Compound & Symmetry & Functional & Remark & Energy of mixing ΔE$_{mix}$ (reference states: MnFeGe and MnNiGe, both in space group P63/mmc) [meV/atom] \\
\hline
Mn4Fe3NiGe4 & Imm2 & hybrid DFT (HSE06) & doubtful: it includes the strain energy of another functional's geometry & -15.13 \\